{"compound": "single W adatom on Ru(0001) with 0.25 ML Mo substituted into the top layer", "method": "r²SCAN+rVV10", "remark": "the added element's arrangement is assumed", "minimum adatom–Ru distance in the ground-state adsorption geometry [Å]": 2.33, "adatom height at the lowest-energy site, relative to the outermost atom of the clean surface [Å]": 1.73, "net Bader charge at the lowest-energy adsorption site [e]": 0.47, "magnitude of the adatom's Hirshfeld magnetic moment (spin only) at the lowest-energy site [μ_B]": 0.00}